Simulation summary

trigonal PbHgB4C16N16 (P-3m1) was studied in HSE06+D3, where its net moment equals 0.0 μB per atom. tetragonal Rb4OI2 (I4/mmm) was studied in HSE06, where its theoretical least direct gap equals 1.99 eV. monoclinic Mg2MnNb2O8 (C2/c) was studied in HSE06, where its theoretical band gap equals 4.0 eV. Within r2SCAN, Co19Si8B4 (C2) is found to have a shear modulus of 106 GPa and a Young's modulus of 277 GPa.